Simulation summary

crystal, space group, system, method, remark, result
GaN, -, "(Fe_Ga–S_N) defect complex, charge +1, spin 5/2, about C3v symmetry, nucleus: Ga with 4 N at 1.94 to 1.96 Å, 3.23 Å from the atom with the most spin, mean of 6 alike", HSE, -, nuclear quadrupole coupling constant (NQCC) of gallium-69 -5.43 MHz; η 0.49; local spin population from Voronoi analysis 0.010 electrons; integrated s spin density inside the atomic PAW sphere 0.002 electrons; p-orbital spin population in the atom's PAW sphere 0.005 electrons; d-projected spin magnetization within the atom's PAW sphere 0.004 electrons
amorphous In-Ga-O with In:Ga = 3:1, -, "O atom (bonded to 3 In and 1 Ga at 1.93 to 2.46 Å), quenched sample no. 6, free of defects", LAK on r²SCAN geometries, "such values missed their lab check; a learned potential made the glass; the sign means little, as η is near 1", nuclear quadrupole coupling constant C_Q of ¹⁷O -2.88 MHz
adsorbed Ru(CO)₄ on Ru(0001) with preadsorbed CO at 3.9 per nm², -, in-plane cell area 1.02 nm², r²SCAN+rVV10//rev-vdW-DF2, the same calculation in rev-vdW-DF2 missed its lab check on clean surfaces; a ligand is bound by another atom than usual; an adsorbed state may be short-lived, binding energy to the surface (negative if bound) -4.73 eV
ZnTe, -, "(P_Te–Hᵢ) defect complex, charge 0, C3v symmetry, local vibrational mode: the 7th highest of 7 found about its light atoms, mostly of atoms other than the defect's H and P, in a phonon gap", r²SCAN, "its lab check passed, but had no case like this; the defect has a further local mode, which wasn't calculated", mode frequency (harmonic) 153 cm-1
formation of [TaO(C₆H₄O₂)(OH)₃]²⁻(aq) and H⁺(aq) from [TaO(C₆H₄O₂)(OH)₂(H₂O)]⁻(aq), -, "ligand, in any protonation state: catecholate", ωB97M-V/SMD//B3LYP-D4 with 12 explicit outer waters, this method missed its lab check; the method's mean absolute error on like measurements is 1.6 log units, ionisation constant pKa at 25 °C 7.0; standard Gibbs free energy of reaction at 25 °C 40.2 kJ mol⁻¹
amorphous As2Se3, -, "reaction As-Se + HCl → As-Cl + H-Se of one molecule with one As-Se bond, at one 2.41 Å bond picked as typical, with the attacked As bonded to 3 Se, and the leaving Se to 2 As at an angle of 93° to the bond", r²SCAN+rVV10, not checked against measurements; a learned potential made the glass, pre-reactive complex energy relative to the separated reactants (free molecule and empty glass) 0.96 eV
surface step Mo(PF₃)₆* → Mo(PF₃)₅* + PF₃* on Si-terminated tetragonal MoSi₂(112) with a preadsorbed CH₃ coverage of 3.6 nm⁻², -, in-plane cell area 1.65 nm², harmonic transition-state theory on r²SCAN+rVV10//rev-vdW-DF2, "the same calculation in rev-vdW-DF2 missed its lab check on clean surfaces' barriers; the barrier may be too high, as the path starts above the reactants' lowest state; only an estimate, as no saddle converged; may be too fast, as any rise to the separated fragments isn't counted", lg(k_fwd/s⁻¹) at 200 °C -7.0; lg(k_fwd/s⁻¹) at 300 °C -3.3; lg(k_fwd/s⁻¹) at 400 °C -0.8; decadic logarithm of the reactive sticking coefficient at 300 °C in the absence of blocking by the layer -15.6
gaseous Co(CO)2(NO), -, name: dicarbonyl(nitrosyl)cobalt, G0W0@ωB97X-D3(BJ)//ωB97X-D3(BJ), not checked against measurements; spin-contaminated, "vertical ionization energy from occupied level 7 (counted from the HOMO, degenerate levels as one) 9.6 eV; vertical ionization energy from occupied level 8 (counted from the HOMO, degenerate levels as one) 9.9 eV; vertical ionization energy from occupied level 9 (counted from the HOMO, degenerate levels as one) 10.4 eV; vertical ionization energy from occupied level 10 (counted from the HOMO, degenerate levels as one) 14.7 eV; vertical ionization energy from occupied level 11 (counted from the HOMO, degenerate levels as one) 14.8 eV; vertical ionization energy from occupied level 12 (counted from the HOMO, degenerate levels as one) 15.3 eV"
"near-interface Si dangling bond backed by three N, Si₃N₄ on the polar faces of Al₀.₂₅Ga₀.₇₅N", -, "5.1 Å into the amorphous Si3N4 from interface 2, the N face, (000-1), of Al0.25Ga0.75N against Si3N4, total charge 0, reaction: among the atoms of Si-H + NH3, a step that breaks Si-H, Si-H and N-H and forms Si-H, Si-H and H-N", HSE, one path at one site in one model; a more direct path may be much lower; not checked against measurements, transition state (TS) energy with the non-interacting neutral passivated defect and NH₃ gas molecule as the reference 2.56 eV
amorphous In-Ga-Zn oxide (In:Ga:Zn = 5:1:3), -, "Zn atom (with a share of the trapped electrons; neighbours O at 2.00, 2.02 and 2.03 Å; nearest metal Ga at 2.46 Å; 1.57 Å from the defect) at an O vacancy (charge 0; the missing O was bonded to 1 In, 1 Ga and 1 Zn; nearest metals Ga at 1.4 Å, Zn at 1.6 Å, In at 2.1 Å, Zn at 3.3 Å and Zn at 3.4 Å)", HSE06 on r²SCAN geometries, such values missed their lab check; a learned potential made the glass, ⁶⁷Zn quadrupolar coupling constant C_Q 12.6 MHz; quadrupole asymmetry parameter η 0.64
freestanding (110)-oriented rutile TiO₂ (P42/mnm) film 4 cation layers thick, -, "1 O per face swapped for 2 Cl each, both faces, 2×1 cell of area 38 Å²", r²SCAN+rVV10, not checked against measurements, "cation layer 1 effective coordination number (layers numbered from the surface, mean of top and bottom) 5.3; cation layer 2 effective coordination number (layers numbered from the surface, mean of top and bottom) 5.8"
3C-SiC, -, "point defect Ru_Si, 3C polytype, charge +1, spin 1/2, about D2d symmetry, nucleus: Si with 4 C at 1.88 to 1.90 Å, 3.12 Å from the atom with the most spin, mean of 8 alike", PBEsol on HSE06 geometries, -, local spin population from Voronoi analysis 0.006 electrons
Rh, Fm-3m, "solute Ru on the (111) surface, unreconstructed, with the B step (close-packed, with a triangular microfacet), on the vicinal (332) surface with terraces 12.3 Å wide, one Ru per 8.0 Å of step", GGA-PBEsol, the same calculation in r2SCAN+rVV10 missed its lab check, "step binding energy (most stable step site vs. most stable terrace site, positive if the step is favored) 0.24 eV; ΔE_step per unit step length (Ru, terrace → step) -30 meV/Å; dilute-limit Boltzmann estimate of log10(best step site occupancy/best terrace site occupancy) at 25 °C 4.1; dilute-limit Boltzmann estimate of log10(best step site occupancy/best terrace site occupancy) at 200 °C 2.6; dilute-limit Boltzmann estimate of log10(best step site occupancy/best terrace site occupancy) at 400 °C 1.8"
a-In–Ga–Zn–O with cation ratio In:Ga:Zn = 1:3:6, -, "O atom (neighbours Ga at 1.83 Å (which has 4 O), Zn at 1.93 Å (4 O), Zn at 1.93 Å (4 O)), pristine, quenched model 7, 1 eV broadening, energies calibrated against the measured ZnO peak", r²SCAN with a full core hole, not checked against measurements; a learned potential made the glass, peak absorption cross section at the oxygen K edge (1st peak out of 2) 0.94 Mb; peak absorption cross section at the oxygen K edge (2nd peak out of 2) 1.14 Mb
(-111)-oriented monoclinic ZrO₂ after surface hydroxylation (4.5 × 10¹⁴ OH/cm² in bridging sites), -, "surface Zr atom (bonded to 6 O, and to N of the adsorbate; 1.5 Å below the adsorbate-free surface's top heavy atom; one of 2 alike) beside the adsorbed product of the step O-H* + Ti(NMe2)4 → O-Ti(NMe2)3* + HNMe2, coverage = 0.75/nm2", r²SCAN on r²SCAN+rVV10 geometries, the product may have lower forms, "ground-state q_Bader(Zr) 2.65 e; net Bader charge of the core-ionized zirconium atom, core-hole charge included 2.68 e; range of initial-state Zr 3d5/2 core-level shifts among like atoms (max − min) 0.25 eV"
cubic Y₂O₃, Ia-3, "point defect Ni_Y, Y site, CN = 6 (O), d_avg = 2.28 Å, M = 1 μB (q = 0), 2 μB (q = -1)", HISS, such values missed their lab check, classical (Franck-Condon) emission energy for radiative electron capture at charge 0 3.20 eV; vertical optical transition energy for electron ionization at q = -1 6.02 eV
gas-phase ligand-exchange reaction YCl₃ + SiH₂I₂ → YCl₂I + SiH₂ClI, -, -, PW6B95-D3(BJ)//ωB97X-D3(BJ), not checked against measurements, ΔrH(298 K) -4.8 kJ mol⁻¹
WSi₂, I4/mmm, "vacancy-mediated migration of hafnium, substituting for W, as a complex with a vacant W site", optB86b-vdW on r²SCAN geometries, not checked against measurements; an upper bound; activation energies built on it missed their lab check, "in-plane migration barrier, (001) plane 6.49 eV; upper limit on the migration energy for diffusion in all three dimensions 9.20 eV; energy of the highest solute–vacancy exchange transition state above the lowest-energy solute–vacancy pair 4.81 eV"
fluorinated monoclinic HfO₂(-111) surface (18.3 F/nm²), -, "surface Hf atom (bonded to 4 F and 4 O; 2.2 Å below the adsorbate-free surface's top heavy atom) beside intact adsorbed EtCOOH, coverage = 0.76/nm2", PBEsol ΔSCF on r²SCAN+rVV10 geometries, "its lab check passed, but had no case like this; the surface is metastable, as it has a lower form; a bond of the surface opens; less sure for a transition metal in a compound", Hf 4f7/2 chemical shift referenced to the substrate's own Hf 4f7/2 line 0.88 eV
zircon-type HfSiO₄, -, point defect Pt_Hf, HSE, "spin-orbit coupling matters here, and is left out; less sure for a partly filled d or f shell; the host's gap may be too narrow", E(2-/4-) - E_VBM 5.69 eV; E_CBM - E(2-/4-) 1.56 eV
a regular Ge-Ge bond with added F near the interface of GeO2 on Ge(001), -, 1.1 Å into the Ge from interface 1, HSE, one site in one model; shallow levels aren't counted, ground-state charge state in the p-type limit (EF at the Ge VBM) 1 e; stable defect charge at the n-type limit of the Ge gap (EF = E_CBM) -1 e
the reaction MoOCl4* → MoCl4* + O* on Mo(321) precovered with 7.2 Cl per nm², -, 1.11 nm² cell, r²SCAN+rVV10//rev-vdW-DF2, "this method puts whole depositions too far uphill; an adsorbed state may be short-lived; it may split as it lands; the layer rearranges into a higher form than its reference, and a lower one may exist", ΔE of reaction with adsorbates at infinite separation -1.63 eV
reaction Ni(dmap)2(g) + 4 SiH3Cl(g) → NiSi2(s) + Hdmap(g) + CH3N(CH3)CH2C(CH3)O(g) + 2 SiH2Cl2(g) + 4 H2(g), -, "Hdmap: 1-dimethylamino-2-propanol, dmap: 1-dimethylamino-2-propoxide", RPBE//rev-vdW-DF2, "this method missed its lab check, putting depositions too far uphill", "electronic contribution to the reaction energy -1.65 eV; Gibbs reaction energy at 200 °C, all gases at 1 bar each -3.87 eV; Gibbs reaction energy at 300 °C, all gases at 1 bar each -4.29 eV; Gibbs reaction energy at 400 °C, all gases at 1 bar each -4.71 eV"
the reaction TaHCp2(NH)* + H* → TaCp2(NH)* + H2* on N-terminated ε-TaN(10-11), -, -, optB88-vdW//rev-vdW-DF2, "the same calculation in rev-vdW-DF2 missed its lab check; the barrier may be far too high, as the path may not begin at the reactant's lowest pose; the path's real top is probably higher; probably too high; only an estimate, as no saddle converged; a reactant or product has no intact minimum", reaction barrier referenced to the separately adsorbed reactants 1.85 eV
amorphous In-Zn-O with In:Zn = 5:1, -, "In atom (neighbours O at 2.17, 2.17, 2.17, 2.18, 2.20 and 2.23 Å; nearest metal In at 3.06 Å; 3.67 Å from the defect) at an O vacancy (charge +2; the missing O was bonded to 3 In; nearest metals In at 2.3 Å, In at 2.5 Å, In at 3.0 Å, In at 3.6 Å and In at 3.7 Å)", LAK on r²SCAN geometries, "such values missed their lab check, which had only other elements; a learned potential made the glass; includes a lasting rearrangement of the glass", ¹¹⁵In quadrupolar coupling constant C_Q 138 MHz; quadrupole asymmetry parameter η 0.68
wurtzite AlN, P63mc, "Ge on Al's site next to Li on Al's site, charge 0, spin 1/2, about Cs symmetry, nucleus: Al with 4 N at 1.87 to 1.91 Å, 1.89 Å from the atom with the most spin, mean of 2 alike", DD-PBE0 on HSE06 geometries, the isotropic part lacks core polarization, isotropic hyperfine parameter a for ²⁷Al -26.8 MHz; axial part b of the aluminum-27 hyperfine interaction (A∥ = A_iso + 2b) 1.00 MHz
GaP, -, "(O_P–O_P) defect complex, charge +2, C2v symmetry, further mode above the host's phonon bands: the only one, largest on a P with 4 Ga as neighbours", r²SCAN, -, mode frequency (harmonic) 415 cm-1
clean Si(100)-p(2×2) (buckled dimers) + 1.7 HBr/nm², -, "recoil ejection of H from the surface, T = 0 K, cell area A = 1.18 nm², E_recoil = 3.7 eV, outward and ⊥ surface, H bound to 1 surface Si, height −0.64 Å relative to the topmost atom, single trajectory", r²SCAN molecular dynamics, -, largest force drawing H back toward the surface 2.96 eV/Å; H height change z − z0 at the peak restoring force 0.53 Å; polar emission angle as the H comes clear of the surface 27 °; E∥ of H as it clears the surface 0.05 eV; instantaneous kinetic energy of the substrate atoms as the H breaks clear 0.03 eV; maximum atomic displacement in the slab as the H atom clears the surface 0.07 Å
initially clean TiN(100) surface with O added to a coverage of 16.8 × 10¹⁴ cm⁻², -, "recoil ejection of O from the surface, outward normal impulse on the oxygen atom, bound to the surface via 2 titanium neighbors and recessed 3.24 Å from the highest atom, recoil energy 10.56 eV, one trajectory in a 0.71 nm² cell at 0 K", r²SCAN molecular dynamics, -, upward displacement of the O atom at 59.4 fs 3.50 Å; upward displacement of the O atom at 74.39 fs 4.02 Å; upward displacement of the O atom at 89.49 fs 4.54 Å
Cl-terminated Si₀.₅Ge₀.₅(100)-(2×1) (one Cl per dimer atom), -, "surface Si atom (bonded to Cl, 2 Si and Ge; 3.4 Å below the adsorbate-free surface's top heavy atom) beside intact adsorbed RuO4, coverage = 0.82/nm2", r²SCAN ΔSCF on r²SCAN+rVV10 geometries, "its lab check passed, but had no case like this; one random arrangement of the alloy; at best metastable, as a reacted form is lower; a bond of the surface opens", "Si 2p3/2 core-level binding energy (CLBE, from the surface's pre-adsorption vacuum level, aligned to one measured peak) 106.09 eV; Si 2p3/2 chemical shift referenced to the substrate's own Si 2p3/2 line 0.78 eV; initial-state term of ΔEB(Si 2p3/2) relative to the substrate line 0.60 eV; core-hole screening contribution to the Si 2p3/2 BE shift relative to the substrate signal 0.18 eV"
wurtzite Al₀.₆₇Sc₀.₃₃N(0001) film sandwiched between two Pt(111) electrodes under short-circuit boundary conditions, -, "8 cation planes thick, ordered alloy with zigzag chains of the rarer cation, fcc Pt strained to fit the film, abrupt single-domain model, with Ti in place of the metal of the electrode's first plane at its top interface", PBEsol with a finer k-mesh on r²SCAN+rVV10 geometries, not checked against measurements; an electrode reconstructed, net energy change on reversing the polarization from down to up 2.93 J/m^2
OH-terminated amorphous InGaZnO₄ (6.9 OH nm⁻²), -, "band of the O-H stretch of hydrogen-bonded OH bonded to Ga and In (one mode per cell) at the reacting site before the step O-H* + O-AlMe2* → (O)2AlMe* + CH4 (earlier: AlMe3 monomer binds at O-H and loses Me as CH4), in-plane cell area of 1.2 nm²", r²SCAN+rVV10, "one small patch, and a learned potential made the glass", mean bond length ⟨r⟩ of the stretching bonds 0.979 Å; H···O H-bond distance 1.84 Å